First-principles data

formula & symmetry & functional & remark & result \\
\hline
Sc8Ge3SbTe4 & R-3m, no. 166 & r2SCAN & - & colour CIELAB (L*) 70; colour CIELAB (a*) 5; colour CIELAB (b*) 2; colour CIELAB (C*) 6 \\
ScMn3Rh3P4 & P-6m2 & r2SCAN & - & nearest neighbours (Rh–P) 2.30 Å; nearest neighbours (Mn–P) 2.50 Å; nearest neighbours (Sc–P) 2.82 Å \\
Ti3Zn2O & P4_132, no. 213 & r2SCAN & - & log moment slope with log volume 2.14; hydrostatic bulk modulus 153 GPa \\
LiBa3OsO6 & R-3c, no. 167 & r2SCAN & - & sizes of spin moments (with spin-orbit coupling, Os) 1.31 μB \\
HfZr2Ir2CuAl3 & Amm2 & r2SCAN & metallic, and in good metals electrons carry most of the heat & bulk over shear modulus 2.17; longitudinal sound speed 5.23 km/s; transverse sound speed 2.79 km/s; mean sound speed 3.12 km/s; Debye temperature 361 K; minimum lattice thermal conductivity 0.91 W/(m K) \\
Sr3Ag2O5 & Immm, no. 71 & r2SCAN & - & absorption of a small sphere in water (400 to 700 nm) 10 μm²/μm³; absorption of a small sphere in water (700 to 1350 nm) 18 μm²/μm³ \\
BaTiTeO6 & P-31c, no. 163 & r2SCAN & - & electron density of states mass 3.0 m_e; effective density of conduction states at 300 K 1.3e+20 per cm³; distance to the next conduction band 0.00 eV; hole mass 3.4 m_e; hole density of states mass 5.3 m_e; effective density of valence states at 300 K 3e+20 per cm³ \\
LaZnAsSe & R-3m & r2SCAN+rVV10 & - & bulk modulus 36 GPa \\